trigonal InGaAlAs3 (P3m1, #156), (11-20) surface, 10.3 Å thick film; LDA (remark: doubtful: it includes the strain energy of another functional's geometry); surface energy per unit area: 0.73 J m-2
triclinic La8CuSn2 (P-1, #2), (010) surface, 12.9 Å thick film; GGA-PBEsol; surface energy per unit area: 0.95 J m-2
trigonal CuZnOS (P3m1, #156), (11-20) surface, 5.0 Å thick film; vdW-DF2 (remark: doubtful: it includes the strain energy of another functional's geometry); surface energy per unit area: 0.56 J m-2
monoclinic CuIn2Se3Cl (Cm, #8), (010) surface, 8.2 Å thick film; LDA (remark: doubtful: it includes the strain energy of another functional's geometry); surface energy per unit area: 0.59 J m-2
monoclinic NiCu2Sn4 (C2/m, #12), (010) surface, 8.2 Å thick film; r²SCAN; surface energy per unit area: 0.85 J m-2
Sc3RuPd2 (P4/mmm), (101) surface, 9.2 Å film; GGA-PBEsol; surface energy per unit area: 2.00 J m-2
tetragonal Hf5In (P4/mmm, #123), (110) surface, 8.8 Å thick film; rev-vdW-DF2 (remark: doubtful: it includes the strain energy of another functional's geometry); surface energy per unit area: 1.78 J m-2
RhPt2Al3 (P4/mmm), (110) surface, 4.1 Å film; optB86b-vdW (remark: doubtful: it includes the strain energy of another functional's geometry); surface energy per unit area: 1.82 J m-2